| formula | symmetry | theory | electronic part of the relative permittivity (εel) | lowest zone-centre optical mode frequency [cm-1] | maximum zone-center phonon frequency with LO-TO splitting [cm-1] | mean polar phonon frequency [cm-1] | lab value |
|---|---|---|---|---|---|---|---|
| cubic AlN | #216 | r²SCAN | 4.26 | 664 | 911 | 664 | electronic permittivity 4.2 (zinc blende) |